DFT results

rutile TiO2 with 2 Al for Ti and 2 Cl for O in 8 formula units, lowest arrangement found, stress-free, space group Cm, the ideal rutile cell's axes a ≤ b, single domain at 0 K and fixed strain by LDA (remark: the same calculation in r2SCAN+rVV10 missed its lab check; the cell is polar, so this may be a frozen ferroelectric's response; undoped rutile TiO2 comes out much too soft) → avg. static dielectric constant κ 32.1, a-axis static dielectric constant 26.5, static dielectric tensor component ε<sub>bb</sub> 26.5, ε<sub>c</sub>(0) 43.2